According to r²SCAN, the (11-21) surface of TiSi3C4 (P3m1) (remark: may be polar) has a surface energy of 2.62 J m-2.

According to r²SCAN+rVV10, the NaIrSe$_2$ (0001) surface (P6$_3$/mmc) has a surface energy of 0.65 J m-2.

According to r²SCAN+rVV10, the SbTe$_2$ (01$\bar{1}$3) surface (P$\bar{3}$m1) has a surface energy of 0.25 J m-2.

At the r²SCAN level, the (105) surface of Mg2SnAs2Se (I-4m2) (remark: may be polar) shows a surface energy of 0.75 J m-2.

According to r²SCAN, the Cs$_6$ZnTl$_6$Ge$_6$ (10$\bar{1}$1) surface (R$\bar{3}$m) has a surface energy of 0.18 J m-2.

According to GGA-PBEsol, the LiMgMn$_2$GeAs (001) surface (P4mm) has a surface energy of 0.64 J m-2.

According to r²SCAN, the TiAuIn (110) surface (F$\bar{4}$3m) (remark: may be polar) has a surface energy of 1.66 J m-2.

At the r²SCAN+rVV10 level, the (113) surface of TlBiSe2 (P4/mmm) (remark: perhaps lowered by a distortion) shows a surface energy of 0.25 J m-2.

At the r²SCAN level, the (100) surface of V5Mn7Fe4 (P-43m) shows a surface energy of 1.93 J m-2.

At the GGA-PBEsol level, the (201) surface of TiPdPb (Pnma) (remark: perhaps lowered by a distortion) shows a surface energy of 1.41 J m-2.

According to r²SCAN, the TaMoRe$_2$ (331) surface (Fm$\bar{3}$m) has a surface energy of 3.28 J m-2.

At the r²SCAN level, the (11-1) surface of BeCdZn2P4 (Pc) shows a surface energy of 0.59 J m-2.

According to r²SCAN, the SrCaMn$_2$Bi$_2$H$_2$ (11$\bar{2}$0) surface (P3m1) has a surface energy of 0.47 J m-2.

According to GGA-PBEsol, the Nb$_6$InSb (201) surface (Pm$\bar{3}$) has a surface energy of 2.13 J m-2.

At the r²SCAN level, the Eu$_3$Ta$_2$O$_8$ (101) surface (I4$_1$/a) shows a surface energy of 0.90 J m-2.

According to GGA-PBEsol, the Rb$_6$ZnTl$_6$Ge$_6$ (2$\bar{1}$$\bar{1}$3) surface (R$\bar{3}$) (remark: perhaps lowered by a distortion) has a surface energy of 0.22 J m-2.

At the r²SCAN+rVV10 level, the LiVCl$_6$ (10$\bar{1}$0) surface (R$\bar{3}$) (remark: perhaps lowered by a distortion) shows a surface energy of 0.30 J m-2.

At the r²SCAN level, the CdZnAsP (111) surface (P2$_1$2$_1$2$_1$) shows a surface energy of 0.59 J m-2.

At the r²SCAN level, the Rb$_5$Ge$_2$H$_4$ (010) surface (P$\bar{1}$) shows a surface energy of 0.12 J m-2.

At the r²SCAN+rVV10 level, the Sc$_2$Zr$_3$Te$_6$ (10$\bar{1}$0) surface (P$\bar{3}$1m) shows a surface energy of 0.81 J m-2.

According to GGA-PBEsol, the BaAg$_4$Cd (130) surface (Cmmm) has a surface energy of 0.78 J m-2.

According to r²SCAN, the (0001) surface of Ni2Ge (P-62m) (no spin) has a surface energy of 1.63 J m-2.

According to r²SCAN, the Na$_3$C$_4$S (001) surface (Immm) (alternative slab cut) has a surface energy of 0.32 J m-2.

At the r²SCAN level, the Dy$_2$IrAg (211) surface (Fm$\bar{3}$m) shows a surface energy of 1.28 J m-2.